Simulation summary

Cd8S6SeTe [R3m], +2% uniaxial strain along [0001], other dimensions held
functional: r²SCAN
remark: without LO-TO splitting
top optical phonon: 282 cm-1

ZrHgS2 [R-3m]
functional: revM06
computed smallest direct gap: 1.966 eV

Sr4Zn3HgAs4 [P1]
functional: PBEsol
remark: without LO-TO splitting
top optical phonon: 193 cm-1

ZrW [Fd-3m]
functional: HSE06
density of states within about 0.2 eV of the Fermi level: 0.847 states/eV per atom
mean Fermi velocity: 6.549 10⁵ m/s

BeZnS2 [R3m], +1.6% biaxial strain in the (0001) plane
functional: r2SCAN-L
volume: 17.4 Å³/atom

MgAg2Cu [I4/mmm], +1.2% biaxial strain in the (110) plane
functional: PET-OMAD-S (machine-learned potential)
lowest optical phonon at the zone centre (negative if imaginary): 86.45 cm⁻¹

CdZn3Se4 [P-43m]
functional: r²SCAN
density: 5.360 g/cm³
mean distance to the nearest neighbour: 2.487 Å
lattice constant a: 5.783 Å
mean distance from the Cd site to its 4 nearest neighbours: 2.621 Å

chalcopyrite CuGaTe2
functional: r²SCAN
remark: doubtful
static permittivity: 13.6